r2SCAN+rVV10 run on Sc₃SI₄Br₃ in P3m1 finished: 3d-projected electron count per Sc site in the occupied bands = 1.6, 3p-projected electron count per S site in the occupied bands = 4.7, mean energy of the filled sulfur 3p states measured from the valence band edge = -2.12 eV, 5p-projected electron count per I site in the occupied bands = 5.3, mean energy of the filled iodine 5p states measured from the valence band edge = -1.85 eV, 4p-projected electron count per Br site in the occupied bands = 5.4
r2SCAN+rVV10 run on lanthanum platinum antimonide La₅PtSb₂ in Pbam finished: 5d-projected electron count per La site in the occupied bands = 2.2, occupied La 5d band center relative to the Fermi level = -1.93 eV, 4f-projected electron count per La site in the occupied bands = 0.1, occupied La 4f band center relative to the Fermi level = -1.89 eV, 5d-projected electron count per Pt site in the occupied bands = 8.7, occupied Pt 5d band center relative to the Fermi level = -3.89 eV
r2SCAN+rVV10 run on C16H15NO4 in P-1 finished: 2p-projected electron count per C site in the occupied bands = 2.7, mean energy of the filled carbon 2p states measured from the valence band edge = -5.31 eV, 1s-projected electron count per H site in the occupied bands = 0.7, mean energy of the filled hydrogen 1s states measured from the valence band edge = -6.09 eV, 2p-projected electron count per O site in the occupied bands = 4.5, mean energy of the filled oxygen 2p states measured from the valence band edge = -4.94 eV
r²SCAN run on strontium lanthanum rhodium oxide SrLaRh₂O₆ in Pmn2₁ finished: 5d-projected electron count per La site in the occupied bands = 1.2, occupied La 5d band center relative to the Fermi level = -4.02 eV, 4f-projected electron count per La site in the occupied bands = 0.2, occupied La 4f band center relative to the Fermi level = -2.83 eV, 4d-projected electron count per Rh site in the occupied bands = 7.1, occupied Rh 4d band center relative to the Fermi level = -3.07 eV
r²SCAN run on Hf-Rh-Ir-In compound HfRhIrIn in F4̄3m finished: 5s-projected electron count per In site in the occupied bands = 1.1, occupied In 5s band center relative to the Fermi level = -7.28 eV, 5p-projected electron count per In site in the occupied bands = 2.3, occupied In 5p band center relative to the Fermi level = -4.15 eV
r²SCAN run on gallosilicate bromide sodalite (Na₄Ga₃Si₃O₁₂Br) finished: 2p-projected electron count per O site in the occupied bands = 5.1, mean energy of the filled oxygen 2p states measured from the valence band edge = -1.97 eV, 4p-projected electron count per Br site in the occupied bands = 5.7, mean energy of the filled bromine 4p states measured from the valence band edge = -0.09 eV
r²SCAN run on Zr2AuP in R-3m finished: 4d-projected electron count per Zr site in the occupied bands = 3.1, occupied Zr 4d band center relative to the Fermi level = -2.71 eV, 5d-projected electron count per Au site in the occupied bands = 9.6, occupied Au 5d band center relative to the Fermi level = -4.95 eV, 3p-projected electron count per P site in the occupied bands = 3.7, occupied P 3p band center relative to the Fermi level = -4.06 eV
r²SCAN run on cesium potassium scandium fluoride CsK₂ScF₆ in P2₁/c finished: 5p-projected electron count per Cs site in the occupied bands = 5.9, mean energy of the filled cesium 5p states measured from the valence band edge = -4.63 eV, 3p-projected electron count per K site in the occupied bands = 6.0, mean energy of the filled potassium 3p states measured from the valence band edge = -9.50 eV, 3d-projected electron count per Sc site in the occupied bands = 1.0, mean energy of the filled scandium 3d states measured from the valence band edge = -1.46 eV